Calculations on the gas-phase dissociative electron attachment e⁻ + GaMe2(OCH2CF3) → GaMe2⁻ + OCH2CF3 with B2GP-PLYP-D3(BJ)//ωB97X-D3(BJ) (remark: not checked against measurements) yield a thermochemical reaction threshold ΔE(0 K) of 3.45 eV.
Calculations on diffusion of interstitial arsenic in MgO (#225) (path: the lowest for long-range travel, charge +3) with hybrid DFT (HSE06) (remark: not checked against measurements) yield a lowest principal value of the elastic dipole difference, saddle point minus orientation-averaged ground state (positive = expansive) of -7.5 eV, an intermediate principal value of the saddle-point elastic dipole tensor relative to the orientation-averaged ground state (positive = expansive) of 7.1 eV and a highest principal value of the activation elastic dipole tensor (saddle point minus orientation-averaged ground state, positive for expansion) of 13.3 eV.
With r2SCAN+rVV10, we obtain for a C atom (bonded to 3 H and Al; one of 4 alike) of gaseous isopropoxodimethylaluminium dimer ([AlMe2(OiPr)]2) (isolated molecule) a C-H bond distance of 1.09 angstrom and a C-Al bond distance of 1.96 angstrom.
Calculations on the NH₃* adlayer on TiSi(210) (Si termination, b < c < a) (0.97 nm² cell) with rev-vdW-DF2 yield a WF at 4.1 per nm² of 2.22 eV, a mean atoms-in-molecules (Bader) net charge per adsorbate at 4.1 per square nanometre of -0.02 e, a WF at 5.1 per nm² of 2.15 eV, a mean atoms-in-molecules (Bader) net charge per adsorbate at 5.1 per square nanometre of -0.05 e, a WF at 6.2 per nm² of 2.13 eV and a mean atoms-in-molecules (Bader) net charge per adsorbate at 6.2 per square nanometre of -0.07 e.
With RPBE, we obtain for a Ge dangling bond (backed by two Ge and one O) near the interface of Al2O3 on Ge(001) (0.9 Å into the Ge from interface 1, the upper (001) face of Ge against Al2O3, total charge 0, reaction: Ge• + H2 → Ge-H + H) (remark: one path at one site in one model; the released atom ends up bonded, not free; not checked against measurements) an Ea,fwd of 0.63 eV.
Calculations on Mo_Ti in a-TiSi (mean over sites) with DFT (r2SCAN) (remark: not checked against measurements; a learned potential made the glass) yield a substitutional formation energy referenced to bulk Mo and bulk Ti of 0.80 eV.
Calculations on the reaction cyclo[CCCHCHCHCH]* → CHCHCHCHCC* on Si-terminated tetragonal WSi2(112) with rev-vdW-DF2 (remark: this method missed its lab check; the surface itself rearranges) yield an activation energy (Ea) relative to the adsorbed reactant state of 1.61 eV.
With DFT-PBEsol, we obtain for wurtzite Al0.75Sc0.25N with Y on 8.33% of the cation sites ((0001) film at +1% biaxial strain, one quasi-random Al32Sc12Y4N48 cell) (remark: the same calculation in r2SCAN+rVV10 missed its lab check) a high-frequency dielectric constant perpendicular to the c axis of 5.50 and an out-of-plane optical dielectric constant (parallel to c) of 5.78.
Calculations on one CH4 molecule in amorphous SiO2 of low density (at one cell's bottleneck, in a ring of 9 Si and 9 O atoms, centred 2.6 Å from the nearest atom of the undisturbed glass, closest contact H to O 2.38 Å) with r2SCAN+rVV10 (remark: the glass is a bond-switching model) yield a distance covered in the barrier-crossing hop of 4.8 angstrom, a greatest start-to-end displacement of an atom of the glass matrix in the activated hop of 0.0 angstrom, an Em of that single hop from its higher-energy site (coarser settings) of 0.47 eV and an energy barrier for that single jump from its lower-energy side at coarser settings of 0.48 eV.
With r2SCAN-D4//ωB97X-D3(BJ), we obtain for the gas-phase dissociative electron attachment e⁻ + InMe2(NMe2) → InMe2 + NMe2⁻ (remark: not checked against measurements) a thermochemical reaction threshold ΔE(0 K) of 2.03 eV.
With r2SCAN+rVV10, we obtain for the reaction Si-H + NH3 → Si-NH2 + H2 of one molecule with one Si-H bond in hydrogenated amorphous silicon carbonitride (SiCN:H) with 39% H (modelled as Si36N22C28H54) (at one 1.49 Å bond picked for a low transition state, with the attacked Si bonded to 1 H, 1 N and 2 C, and the leaving H to 1 Si) (remark: the glass is a bond-switching model; the highest of 2 saddles) a zero-point correction to ETS, with the free gas and the empty glass as reference of 0.08 eV.
Calculations on a surface Ru atom (bonded to 6 Al and 4 Ru, and to C of the adsorbate; 0.1 Å above the adsorbate-free surface's top heavy atom; one of 2 alike) beside reacted ZnMe2 (split into CH3Zn (on Ru) and CH3 (on Al and Ru)) on bare RuAl(110) (coverage 1.00 per nm²) with r2SCAN+rVV10 (remark: other products may be lower) yield a Ru-Al bond length (min) of 2.55 angstrom, a max. Ru-Al bond distance of 2.65 angstrom, a shortest Ru–Ru bond length of 2.93 angstrom, an upper end of the Ru–Ru bond-length range of 3.04 angstrom and a Ru–C(ads) bond length of 2.27 angstrom.
With r2SCAN+rVV10, we obtain for a free-standing (001) slab of antipolar orthorhombic (Pbca) ZrO₂ with 5 cation layers (indexed on a 10.1 × 5.3 × 5.1 Å cell, bare) (remark: the same calculation in HSE06 missed its lab check; the k-mesh can miss a band edge) an E_vac − E_VBM(bulk) averaged over both surfaces of 7.25 eV.
With DFT (r2SCAN), we obtain for a complex of a substitutional phosphorus impurity at the silicon site and the hydrogen interstitial in β-N₄Si₃ (#176) (net spin 1 μB at charge +1 and 0 μB at charge 0) (remark: it has rearranged away from the named sites; one charge is never the lowest (negative U)) a ΔQ (+1/0) of 1.85 amu^½ Å and a largest single-atom relaxation between charge states +1 and 0 of 0.51 angstrom.
With HSE06 (partly with r2SCAN force constants) + T-matrix and Boltzmann transport, we obtain for substitutional selenium in diamond cubic Si (#227) (charge +1, 1 unpaired electron, no free-carrier scattering, 1e20 defects/cm³) (remark: the same calculation in r2SCAN missed its lab check on dopants that give free carriers; leaves out scattering by the defect's spin or reorientation; from a small supercell, whose images affect the defect strongly) a LTC at 300 K with the defect modelled solely by its mass difference ΔM of 104 W/(m K) and a phonon thermal conductivity at 300 K with defect-induced force-constant changes but no mass difference of 96.0 W/(m K).
With DFT (r2SCAN), we obtain for Si-site B at the commensurate tetragonal WSi₂(110)/TiN(111) heterointerface, N-terminated on the TiN side (most stable site, one solute atom per 0.71 nm², matched at 4:9 surface cells, rotated by 0.2°, TiN strained by 1.2% and 0.4%) (remark: an idealized interface, with no sites tried inside the TiN) a shortest B-N distance from the solute of 1.35 angstrom, a net Bader charge of the B solute of 0.86 e, a Hirshfeld magnetic moment of the B solute of 0.00 μ_B and a Voronoi volume of the B solute of 16.5 Å3.